{"formula": "In3GaSe2S2", "sg": "#160", "case": "under biaxial strain of +1% in the (0001) plane", "xc": "HSE06+D3(BJ)", "remark": "without LO-TO splitting", "maximum zone-center phonon frequency (no LO-TO splitting) [1/cm]": 295}
{"formula": "Ba2CuAgCd2S5", "sg": "#8", "xc": "GGA-PBEsol", "remark": "without LO-TO splitting", "maximum zone-center phonon frequency (no LO-TO splitting) [1/cm]": 300}
{"formula": "SiSSe", "sg": "#46", "case": "pressure: 6 GPa", "xc": "HSE06+D3", "lowest optical-branch frequency at the BZ center (negative for an imaginary mode) [1/cm]": 107.9}
{"formula": "OsGaAl", "sg": "#107", "xc": "r²SCAN", "lowest optical-branch frequency at the BZ center (negative for an imaginary mode) [1/cm]": 179.4, "average lattice thermal conductivity at 300 K [W m⁻¹ K⁻¹]": 18.74, "in-plane (⊥ c) lattice thermal conductivity at 300 K [W m⁻¹ K⁻¹]": 19.64, "κph ∥ c at 300 K [W m⁻¹ K⁻¹]": 16.95, "κl,avg (300 K, no isotope scattering) [W m⁻¹ K⁻¹]": 19.29}
{"formula": "MgBe7S5Se3", "sg": "P3m1", "xc": "r2SCAN+SOC", "effective mass of electrons [m_e]": 0.51}
{"formula": "Ti2NbV3N6", "sg": "#146", "xc": "GGA-PBEsol", "C33 [GPa]": 737.4, "C44 [GPa]": 242.1, "polycrystalline Poisson's ratio ν (Hill average)": 0.224, "polycrystalline longitudinal elastic wave velocity vl [km/s]": 9.737, "S-wave velocity of the polycrystalline material [km/s]": 5.809, "Debye temperature (elastic) [K]": 913.1}
{"formula": "Mg2Cd2HgTe5", "sg": "#160", "xc": "GGA-PBEsol", "formation energy from the elements [eV per atom]": -0.50}
{"formula": "Mo2Pd5Ir", "sg": "#38", "case": "[100]–[001] shear strain: +2.25%", "xc": "r²SCAN", "near-Fermi-level density of states (DOS, window half-width ≈ 0.2 eV) [states/eV per atom]": 0.725, "energy relative to the unstrained structure [meV/atom]": 1.727, "shear component of the stress tensor [GPa]": 1.677}
{"formula": "TaTi3C2N2", "sg": "P-6m2", "xc": "GGA-PBEsol", "bulk elastic modulus [GPa]": 289}
{"formula": "KInO2", "sg": "R-3m", "xc": "PBEsol+D3", "formation energy from the elements [eV per atom]": -1.91}
{"formula": "TiW2N3", "sg": "#155", "xc": "LDA", "near-Fermi-level density of states (DOS, window half-width ≈ 0.4 eV) [states/eV per atom]": 0.330}
{"formula": "Te2Se", "sg": "#160", "case": "under biaxial strain of -2.4% in the (0001) plane", "xc": "r2SCAN+D3(BJ)", "energy relative to the unstrained structure [meV/atom]": 9.453, "mean in-plane normal stress in the tension-positive convention [GPa]": -2.108}